Computed values

## (101) tetragonal La₂Sb surface (space group P4/nmm), 8.2 Å thick
r²SCAN+SOC results
D(E) averaged from about 0.2 eV below to about 0.2 eV above EF: 1.150 states/eV per atom

## orthorhombic TaMn₂B₄ (space group Immm)
DFT (r2SCAN) results
D(E) averaged from about 0.2 eV below to about 0.2 eV above EF: 0.247 states/eV per atom
spin polarization near EF: -29.77 %
largest on-site spin moment: 2.380 μ_B

## NiGe4 (space group P4/nbm)
N12 results
remark: doubtful
D(E) averaged from about 0.2 eV below to about 0.2 eV above EF: 0.366 states/eV per atom

## (110) orthorhombic Ca₂Ag surface (space group Pnma), 7.1 Å thick
DFT (r2SCAN) results
D(E) averaged from about 0.2 eV below to about 0.2 eV above EF: 0.816 states/eV per atom

## ScPd₂Sn, (101̄0)-oriented slab, ~12 Å thick, indexed on the ordered crystal's axes
hybrid DFT (HSE06) results
D(E) averaged from about 0.2 eV below to about 0.2 eV above EF: 0.374 states/eV per atom

## (112̄0) trigonal MgScIr₂Ga₂ surface (space group P3̄m1), 4.3 Å thick
HSE12 results
remark: doubtful
D(E) averaged from about 0.2 eV below to about 0.2 eV above EF: 0.246 states/eV per atom

## tetragonal U₂Co₂In (space group P4/mbm)
HSE03 results
D(E) averaged from about 0.2 eV below to about 0.2 eV above EF: 0.719 states/eV per atom

## (010) orthorhombic EuIrSn₂ surface (space group Cmcm), 16.5 Å thick
hybrid DFT (HSE06) results
D(E) averaged from about 0.2 eV below to about 0.2 eV above EF: 0.352 states/eV per atom
spin polarization near EF: 5.86 %
largest on-site spin moment: 6.985 μ_B

## (100) tetragonal ZrIn₂Ga surface (space group I4/mmm), 8.2 Å thick
hybrid DFT (HSE06) results
D(E) averaged from about 0.2 eV below to about 0.2 eV above EF: 0.632 states/eV per atom

## Ti₇Nb₃, (100)-oriented slab, ≈13-Å-thick layer with the outermost Ti substituted by Ta, indices in the ordered crystal's lattice basis
DFT (LDA) results
D(E) averaged from about 0.2 eV below to about 0.2 eV above EF: 1.673 states/eV per atom

## (100) monoclinic Mg₃La₂Pd₂ surface (space group C2/m), 9.6 Å thick
hybrid DFT (HSE06) results
D(E) averaged from about 0.2 eV below to about 0.2 eV above EF: 0.555 states/eV per atom

## Sr3PdP4 (space group Immm)
OFR2 results
D(E) averaged from about 0.2 eV below to about 0.2 eV above EF: 0.250 states/eV per atom